DFT results

Mg₂SiGeO₆ (space group R3); rSCAN (remark: doubtful: it includes the strain energy of another functional's geometry); E_mix (ref. MgGeO₃ and MgSiO₃, both R3̄) 6.833 meV/atom